Simulation summary

1. ZrWC₂ in P-6m2, #187: DFT-PBEsol E_form -0.15 eV atom⁻¹
2. VHfTaC₃ in P3m1, #156: PET-OMAD-S (machine-learned potential) E_form -0.73 eV atom⁻¹
3. MoNiGe₄ in R-3m, #166: DFT-PBEsol E_form 0.02 eV atom⁻¹
4. ordered SnSe₀.₂₅Te₀.₇₅ in R-3m, #166: PET-MAD-S 1.6 (machine-learned potential) E_form -0.31 eV atom⁻¹
5. MgZnGa₄O₈ in F-43m, #216: revPBE (remark: doubtful: it includes the strain energy of another functional's geometry) E_form -1.82 eV atom⁻¹
6. NbSe₂, freestanding sheet: DFT-PBE E_form -0.86 eV atom⁻¹
7. InGaSbAs in R3m, #160: DFT-PBE E_form -0.12 eV atom⁻¹
8. TaNb₂P₃ in Cm, #8: PET-OMat-S (machine-learned potential) E_form -0.96 eV atom⁻¹
9. PbLaScO₄ in I4mm, #107: DFT-PBEsol E_form -2.81 eV atom⁻¹
10. BaSrHfTiO₆ in Pmmm, #47: LAK (remark: doubtful: it includes the strain energy of another functional's geometry) E_form -3.61 eV atom⁻¹
11. Ag2CuSn in Pmm2: DFT-r2SCAN (remark: doubtful: it includes the strain energy of another functional's geometry) E_form 0.08 eV atom⁻¹
12. BaSrMg₄P₄ in P-3m1, #164: revPBE (remark: doubtful: it includes the strain energy of another functional's geometry) E_form -0.96 eV atom⁻¹
13. TiVCu₃In₃ in P4mm, #99: SevenNet-0 (machine-learned potential) (remark: doubtful: it relaxed to a cell whose proportions differ from the given one's by over 8%) E_form 0.05 eV atom⁻¹
14. Fe₃Co₂Pd in P4/mmm, #123: DFT-PBE E_form -0.04 eV atom⁻¹
15. PbB₂SnO₆ in R-3, #148: PW91 (remark: doubtful: it includes the strain energy of another functional's geometry) E_form -2.00 eV atom⁻¹
16. Li₂Pt₄BiAsO₈ in P4mm, #99: DFT-PBE E_form -0.98 eV atom⁻¹